When intermetallic LaHg2 (No. 191) is calculated with r²SCAN, the ΔEf is -0.6 eV/atom.

We ran r²SCAN on LiFe6Ge6 (lithium iron germanide) (No. 191) and found that its ΔEf is -0.1 eV/atom.

We ran r2SCAN+rVV10 on LiSn2Se3 (lithium tin selenide) (No. 71) and found that its ΔEf is -0.7 eV/atom.

We ran HSE06 on Sc3AsTe3 (No. 214) and found that its ΔEf is -1.5 eV/atom.

When intermetallic Mg2PdIn (No. 216) is calculated with r²SCAN, the ΔEf is -0.4 eV/atom.

When Zr4SiC2 (Cmcm) is calculated with r²SCAN, the ΔEf is -0.9 eV/atom.

When Ni2TiO4 (nickel titanium oxide) (No. 227) is calculated with r²SCAN, the ΔEf is -2.1 eV/atom.

We ran HSE06 on Ca5Nb4O15 (calcium niobium oxide) (No. 165) and found that its ΔEf is -3.0 eV/atom.

We ran rev-vdW-DF2 on YAlCO (R-3m) and found that its ΔEf is -1.6 eV/atom.

We ran r2SCAN+rVV10 on Ga4Se3S (No. 11) and found that its ΔEf is -0.7 eV/atom.

We ran r2SCAN+rVV10 on LiTb2Bi4 (P-4m2) and found that its ΔEf is -0.7 eV/atom.

When HfTiCu (P4/nmm) is calculated with r²SCAN, the ΔEf is -0.1 eV/atom.

We ran r²SCAN on MgCd2Te3 (magnesium cadmium telluride) (No. 44) and found that its ΔEf is -0.7 eV/atom.

We ran HSE06 on half-Heusler SnNiZr and found that its ΔEf is -0.8 eV/atom.

We ran r²SCAN on intermetallic Ru3Rh (No. 194) and found that its ΔEf is 0.0 eV/atom.

When La2PtSi2 (lanthanum platinum silicide) (No. 12) is calculated with r²SCAN, the ΔEf is -1.0 eV/atom.

We ran r²SCAN on Gd2ZrO5 (gadolinium zirconium oxide) (No. 63) and found that its ΔEf is -3.7 eV/atom.

When Sc2NiS (Cmcm) is calculated with r2SCAN+rVV10, the ΔEf is -1.3 eV/atom.

When antiperovskite Ca3SbN is calculated with r²SCAN, the ΔEf is -1.3 eV/atom.

We ran rev-vdW-DF2 on PdGeTe4 (P-3m1) and found that its ΔEf is -0.2 eV/atom.

When Sc3ZrN3 (scandium zirconium nitride) (No. 12) is calculated with r²SCAN, the ΔEf is -1.8 eV/atom.

We ran r²SCAN on pyrochlore In2Ge2O7 and found that its ΔEf is -1.8 eV/atom.

When intermetallic ThRh4Zn3 (No. 166) is calculated with r²SCAN, the ΔEf is -0.6 eV/atom.

When Ge2TeSe (No. 166) is calculated with r²SCAN, the ΔEf is -0.1 eV/atom.